According to CAM-B3LYP, La2TiInO6 (space group R-3) has an elastic modulus C11 of 215.8 GPa, an elastic modulus C12 of 237.8 GPa, an elastic modulus C13 of 99.31 GPa, an elastic modulus C33 of 238.5 GPa, an elastic modulus C44 of -15.29 GPa and a highest spin magnetic moment among all atomic sites of 0.757 μ_B.
At the SevenNet-0 (machine-learned potential) level, MoZn3 (space group P4/mmm) shows an elastic modulus C11 of 108.1 GPa, an elastic modulus C12 of 152.6 GPa, an elastic modulus C13 of 87.31 GPa, an elastic modulus C33 of 143.5 GPa and an elastic modulus C44 of 5.37 GPa.
According to PET-OMAD-S+D3(BJ) (machine-learned potential), Mg1 Sc2 Se4 (space group R-3m) has an elastic modulus C11 of 57.56 GPa, an elastic modulus C12 of 33.47 GPa, an elastic modulus C13 of 32.02 GPa, an elastic modulus C33 of 47.28 GPa and an elastic modulus C44 of -18.77 GPa.
At the GGA-PBEsol level, Cu1 Ni1 Pd1 Si1 (space group I-4m2) (remark: doubtful: the cell is unstable against strain in DFT) shows an elastic modulus C11 of 197.7 GPa, an elastic modulus C12 of 231.9 GPa, an elastic modulus C13 of 190.7 GPa, an elastic modulus C33 of 250.7 GPa and an elastic modulus C44 of 75.62 GPa.
At the GGA-PBEsol level, Ru2 Ta2 W1 (space group I4mm) (remark: doubtful: the cell is unstable against strain in DFT) shows an elastic modulus C11 of 235.4 GPa, an elastic modulus C12 of 365.2 GPa, an elastic modulus C13 of 222.9 GPa, an elastic modulus C33 of 375.4 GPa and an elastic modulus C44 of 65.91 GPa.
At the PET-OMat-S (machine-learned potential) level, Co2 Ge1 Ni1 Si2 (space group P4mm) shows an elastic modulus C11 of 191.7 GPa, an elastic modulus C12 of 130.8 GPa, an elastic modulus C13 of 109.3 GPa, an elastic modulus C33 of 139.9 GPa and an elastic modulus C44 of -204.6 GPa.
According to PET-OMAD-S (machine-learned potential), Bi1 Cu1 Sn1 (space group F-43m) has an elastic modulus C11 of 104.5 GPa, an elastic modulus C12 of 50.47 GPa and an elastic modulus C44 of -0.84 GPa.
At the PET-OMat-S (machine-learned potential) level, Cd3 Sn1 (space group Pm-3m) shows an elastic modulus C11 of 52.99 GPa, an elastic modulus C12 of 52.94 GPa, an elastic modulus C13 of 48.08 GPa, an elastic modulus C33 of 54.21 GPa and an elastic modulus C44 of 10.75 GPa.